DFT results

Sr3CaAu4As4 (C2/m) | PBEsol | mean atomic volume 23.5 Å3/atom
K2Sn2PSb (P3m1) | optB86b-vdW (remark: doubtful: the gap is so narrow that the bands may be inverted) | directionally averaged hole effective mass (harmonic mean) 0.207 mₑ
ordered In$_{0.5}$Ga$_{0.5}$P$_{0.75}$As$_{0.25}$ (Cmm2, orthorhombic), in the In$_{2}$Ga$_{2}$P$_{3}$Sb lattice | HSE06 | calculated smallest valence-to-conduction band gap at the same k-point 1.072 eV
IrN2 (P21/c), +1.5% uniaxial strain along [100] | PBEsol (remark: without LO-TO splitting) | maximum zone-center phonon frequency (no LO-TO splitting) 862 cm-1